DFT results

Zn2SeS [P3m1] (P3m1 atomic arrangement with 12% mixed pairs) was studied in PBE+D4 (remark: doubtful: it includes the strain energy of another functional's geometry), where its energy difference ΔE with respect to the P3m1 arrangement having 25% dissimilar-atom pairs equals -0.421 meV/atom.
Sn2TiGeS4Se4 [C2] was studied in PET-OMat-S+D3(BJ) (machine-learned potential) (remark: doubtful: it relaxed to a cell whose proportions differ from the given one's by over 8%), where its atomic volume equals 26 Å³/atom.
BiGaO3 [C2/m] (under uniaxial strain of +1.6% in the [001] direction, other dimensions fixed) was studied in HSE06@PBE, where its computed energy gap equals 2.6 eV.
cubic STO (ε_biax = +1.5% in the (001) plane, all other strains zero) was studied in PBE, where its lowest optical phonon frequency at Γ (imaginary shown as negative) equals -208.2 1/cm and its mean electronic dielectric constant ε_∞ equals 6.425. As measured, unstrained SrTiO3 (perovskite, Pm-3m) has an electronic permittivity of 5.2.